Formula  Symmetry  Case  Theory  Remark  Total energy with respect to the Pmm2-ordered phase [meV/atom]
ordered In0.25Ga0.25Al0.5N  No. 39  -  r2SCAN  -  -0.504
aluminum lead niobium oxide AlPb2NbO6  No. 107  Amm2-ordered, unlike-pair fraction 100%  rev-vdW-DF2  doubtful: it includes the strain energy of another functional's geometry  -16.65
ScBa2TaO6  P4/mmm  P4/mmm order with 67% unlike pairs  LDA  doubtful: it includes the strain energy of another functional's geometry  -34.31
ordered Ba0.5Sr0.5TiO3  No. 123  -  PBEsol  doubtful: the cells may differ in a second way, such as a distortion that only some of them made, so their differences needn't come from the stated change  4.598
ordered Cd0.5Zn0.5Se0.5Te0.5  No. 119  -  PBE  -  3.923
ordered PbZr0.5Ti0.5O3  No. 38  -  PBEsol  doubtful: it includes the strain energy of another functional's geometry  5.068
TaNbP2  Cm  -  PBE  doubtful: it includes the strain energy of another functional's geometry  0.096
InGaAsSb  I-4m2  -  r2SCAN  -  3.691
ordered Ga0.5Al0.5P0.5Sb0.5  No. 6  -  PBEsol  -  -0.781
ordered MoS1.5Se0.5  No. 31  -  r²SCAN+rVV10  doubtful: it includes the strain energy of another functional's geometry  -0.854
ordered In0.25Ga0.25Al0.5P0.75As0.25  No. 38  Amm2-ordered, unlike-pair fraction 100%  LDA  doubtful: it includes the strain energy of another functional's geometry  -1.547
ordered Hg0.5Cd0.5Se0.5Te0.5  No. 119  -  r²SCANh  doubtful: it includes the strain energy of another functional's geometry  -0.971
ordered Mg0.25Hg0.5Zn0.25Se  No. 115  -  LAK  doubtful: it includes the strain energy of another functional's geometry  -1.229
In3Al3P3Sb2As  No. 39  -  PBE+D4  doubtful: it includes the strain energy of another functional's geometry  -11.19
palladium platinum sulfide PdPtS2  No. 47  Pmmm-ordered, unlike-pair fraction 33%  PBEsol  doubtful: it includes the strain energy of another functional's geometry  0.536
barium titanium tin oxide Ba2TiSnO6  No. 123  -  PBE  -  3.962
ordered Sc0.5In0.25Ga0.25N  No. 47  -  PET-OMAD-S (machine-learned potential)  -  13.72